First-principles data

full-Heusler MnCo2Ge (biaxially strained by -3% in the (001) plane) was studied in r²SCAN, where its ρ equals 9.097 g cm⁻³, its mean distance to the closest neighbouring atom equals 2.444 angstrom, its shortest center-to-vertex distance in the Co coordination polyhedron equals 2.444 angstrom, its first-shell Co bond distance (max.) equals 2.444 angstrom and its strain perpendicular to the (001) plane equals 3.647 %. BaMg2Se2S (Imm2) was studied in HSE06, where its volume equals 25.2 Å³/atom. V3Se2 (I4/mmm) was studied in rVV10, where its electronic DOS in a window of about ±0.2 eV centered on the Fermi energy equals 0.693 states/eV per atom, its polycrystalline shear modulus in the Voigt-Reuss-Hill approximation equals 34.47 GPa, its modulus of elasticity (Hill average) equals 88.72 GPa, its elastic constant C11 equals 240.5 GPa, its elastic constant C12 equals 70.56 GPa and its elastic constant C13 equals 17.27 GPa. ordered CdSe0.25Te0.75 (Pm) (biaxially strained by -1% in the (001) plane) was studied in PBEsol, where its volume equals 32.3 Å³/atom. V4C2AsSe (P-6m2) (constrained to the Ti4C2AsSe lattice) was studied in AM05, where its electronic DOS in a window of about ±0.2 eV centered on the Fermi energy equals 0.838 states/eV per atom. BeZnPb2N4 (I-4) was studied in PBEsol, where its lowest zone-centre optic mode frequency (negative when imaginary) equals 104.4 cm-1. Within r²SCAN, ordered Sn0.1Ge0.3Si0.6 (R3m) (biaxially strained by +1.2% in the (0001) plane) is found to have a volume of 22.7 Å³/atom. HfPtNi2 (P4/mmm) was studied in HSE06, where its computed band gap equals 0.00 eV. LiInSi2O6 (C222) was studied in r²SCAN (remark: doubtful), where its hole effective mass (harmonic mean over directions) equals 2.411 m₀. AgInTe2 (R3m) was studied in MACE-MPA-0 (machine-learned potential), where its lowest zone-centre optic mode frequency (negative when imaginary) equals 23.49 cm-1. Within N12, Ta2Cu (I4/mmm) (constrained to the Ta2Pt lattice) (remark: without LO-TO splitting) is found to have a top zone-centre optical mode of 171 cm-1. BiGaO3 (Pmc21) was studied in r²SCAN, where its volume equals 12.9 Å³/atom.